Computed values

When Al6Re (space group Cmcm) (0.2 at.% excess Re) is calculated with r2SCAN + dilute-defect thermodynamics (remark: this method missed its lab check on diffusion in compounds; a lower path may exist; may not be converged with the cell's size), the Ea,eff(V_Re, ∥b, 300 °C), formation + migration is 6.98 eV.